Simulation summary

According to GAM, a neutral vacancy on the Co sublattice (site 1 of 3) in Co1 Cu1 Ti2 (P4mm) (48-atom cell) has a density of states N(E) averaged over approximately E<sub>F</sub> ± 0.4 eV of 0.951 states/eV per atom, a spin polarization near the Fermi level of -11.66 %, a M<sub>tot</sub> per cell of 7.62 μB and a largest on-site spin moment of 1.009 μB.
According to r²SCAN, a neutral vacancy on the O sublattice in Ba2 In1 O6 Os1 (Fm-3m) (40-atom cell) (remark: not the ground state) has a mean outward relaxation of the nearest neighbours around the defect of -0.335 Å and a maximum host-atom displacement of 0.591 Å.
According to r²SCAN, the (110) surface of CaY4Rh5 (P4/mmm) (7.2 Å film) has a density of states N(E) averaged over approximately E<sub>F</sub> ± 0.2 eV of 0.670 states/eV per atom.
At the PBEsol level, a neutral vacancy on the Zn sublattice in In2 Sc1 Zn1 (Cmcm) (32-atom cell) shows a density of states N(E) averaged over approximately E<sub>F</sub> ± 0.4 eV of 0.478 states/eV per atom.
At the PBEsol level, Al1 As4 Ga1 Sc2 (Amm2) shows an orientationally averaged effective hole mass (harmonic average) of 0.772 m₀, a highest Γ-point phonon frequency of the simulation cell of 327.0 cm-1, a Voigt–Reuss–Hill shear modulus of 6.63 GPa, a polycrystalline Young's modulus (Hill) of 19.22 GPa, a Hill-averaged Poisson ratio of 0.449 and a longitudinal sound velocity v<sub>l</sub> (polycrystalline) of 4.262 km/s.
According to SCAN, Cs2 K1 Rb1 Se2 Te4 (Cm) has a conduction-band effective mass of 0.47 m₀.
According to HSEsol, C7 Nb2 Ta5 (R-3m) has a density of states N(E) averaged over approximately E<sub>F</sub> ± 0.4 eV of 0.272 states/eV per atom.
At the PBEsol+DMFT level, As on the N site in ε-tricobalt nitride (16.7% As) shows a highest long-lived on-site d-electron moment in the paramagnetic (PM) phase of 0.570 μB and a maximum equal-time d-shell moment of 1.570 μB.
According to PBEsol, W2ReMoSn2 (Cmcm) has an atomic volume of 18 Å³/atom.
According to r2SCAN+rVV10, a neutral P vacancy in GaAl3P2As2 (Cmm2) (32-atom cell) has a theoretical largest energy gap near the Fermi level of 0.684 eV and a theoretical electronic gap between occupied and empty levels of 0.000 eV.
At the optB88-vdW level, the (11-20) surface of TiNbMo (P3m1) (11.2 Å film) shows a theoretical band-gap energy of 0.0 eV.
According to r2SCAN+rVV10, Al4 Fe1 Ge2 Sc2(1 0 1) surface (I4/mmm) (7.8 Å film) has a WF of 4.3 eV.
At the r²SCAN level, Cl on the Se site in S2 Se1 Zn3 (P3m1) (1 in 4) shows a cell parameter a of 3.886 Å, a unit cell dimension c of 9.593 Å, an average distance from the dopant site to its 4 nearest neighbors of 2.559 Å and a ΔV/V (per-atom volumes) of 1.637 %.
At the r2SCAN+SOC level, Ag2 Al1 Y4 Zn1(10-10) surface (R-3m) (4.4 Å film) (remark: doubtful: it includes the strain energy of another functional's geometry) shows a specific surface energy of 1.2 J m-2.
At the r²SCAN level, Fe on the Cu site (site 2 of 3) in Ca2 Cu9 Sr1 (C2/m) (1 in 27) shows a substitution energy of 0.9 eV.
At the LDA level, Mn on the Rh site in Br1 Rh1 Te1 (P3m1) (1 in 9) shows a M<sub>tot</sub> per cell of 3.959 μB and a largest on-site spin moment of 3.678 μB.
At the r²SCAN level, Si substituting for As (site 2 of 2) in Cs2Mo3As3 (P-6m2) (1 in 12) shows a substitution energy of 1.4 eV.
According to AM05, Bi on the Sb site in Ni3 Sb1 (Pm-3n) (1 in 8) (remark: doubtful: it includes the strain energy of another functional's geometry) has a substitution energy of 1.2 eV.
According to PBEsol, a (110) slab of Ni1 Pt2 Y3 (about 12 Å thick ({110} on the underlying cubic axes), with Co for the outermost Pt) has a WF of 3.3 eV.
At the HSE06 level, Cu2 Se2 Si1 Te2 Zn1 (Fmm2) shows an atomic volume of 24 Å³/atom.
According to HSE06, the (11-20) surface of SrIrCoO6 (P312) (5.1 Å film) has a theoretical band-gap energy of 1.9 eV.
At the HSE06 level, W substituting for Pt in Pt2Al3 (P-3m1) (1 in 18) shows a density of states N(E) averaged over approximately E<sub>F</sub> ± 0.4 eV of 0.243 states/eV per atom.
According to PBEsol, a neutral Cu vacancy (6-fold site) in LaCu7O12 (Im-3) (40-atom cell) has a density of states N(E) averaged over approximately E<sub>F</sub> ± 0.4 eV of 0.553 states/eV per atom.
According to PBEsol, the (110) surface of YAl (Pm-3m) (5.0 Å film) has a density of states N(E) averaged over approximately E<sub>F</sub> ± 0.2 eV of 0.730 states/eV per atom.